Simulation summary

* Ba2MgAu4Si3 (P-4m2), Al substituting for Si (4-fold site), 1 in 12: r²SCAN substitution energy -0.40 eV
* Co2AlSi2 (P-3m1, No. 164), zinc dopant on an aluminum site (Zn_Al), 1 in 9: r²SCAN+SOC substitution energy 0.99 eV
* Ca4Al3Si (Pmm2), Zn substituting for Si, 1 in 4: BEEF-vdW substitution energy 0.59 eV
* rhombohedral nickel carbide, beryllium dopant on a nickel site (Be_Ni), 1 in 24: HSE06 substitution energy -0.09 eV
* Ti4CrGa3 (I4/mmm), V substituting for Ti, 1 in 16: HSE06 substitution energy 0.84 eV
* Al7PAs6 (Cm), Si substituting for As (site 6 of 6), 1 in 18: GGA-PBEsol substitution energy 2.16 eV
* TiNb4WC4 (P-1, No. 2), hafnium dopant on a titanium site (Hf_Ti), 1 in 4: r²SCAN+SOC (remark: doubtful: it includes the strain energy of another functional's geometry) substitution energy 0.25 eV
* Y5Ir3 (Cc, No. 9), lutetium dopant on an yttrium site (Lu_Y) (5-fold site), 1 in 20: HSE06 substitution energy -0.10 eV
* TaNbCN (R-3m), Bi substituting for Nb, 1 in 8: GGA-PBEsol substitution energy 6.68 eV
* Ge8Si5C3 (Cm, No. 8), phosphorus dopant on a silicon site (P_Si) (site 1 of 5), 1 in 15: HSE06 (remark: doubtful: it includes the strain energy of another functional's geometry) substitution energy 0.28 eV
* Ti3Si (Cmcm), As substituting for Si, 1 in 8: HSE06 (remark: doubtful: the cells may differ in a second way, such as a distortion that only some of them made, so their differences needn't come from the stated change) substitution energy -1.02 eV
* CaC6 (P63/mmc, No. 194), lanthanum dopant on a calcium site (La_Ca), 1 in 8: optB86b-vdW (remark: doubtful: it includes the strain energy of another functional's geometry) substitution energy -0.40 eV
* Rh2Cu (P-3m1, No. 164), zinc dopant on a copper site (Zn_Cu), 1 in 9: HSE06 substitution energy -0.92 eV
* Ag2HgGeSSe3 (Cm, No. 8), tin dopant on a germanium site (Sn_Ge), 1 in 4: optB88-vdW (remark: doubtful: it includes the strain energy of another functional's geometry) substitution energy -0.11 eV
* ScCu4In3O8 (P2/m, No. 10), sulfur dopant on an oxygen site (S_O) (site 2 of 4), 1 in 16: r²SCAN substitution energy 2.77 eV
* Cd2AlBiO6 (R3, No. 146), indium dopant on a cadmium site (In_Cd) (site 2 of 2), 1 in 8: vdW-DF3-opt2 substitution energy -1.24 eV